Au3In3Sb (space group No. 148), (10-11) surface plane, 13.2 Å film by HSEsol (remark: doubtful: it includes the strain energy of another functional's geometry) => specific surface energy 0.58 J m⁻²
YScAuAg (space group No. 216), (110) surface plane, 4.9 Å film by PBEsol => work function φ 3.38 eV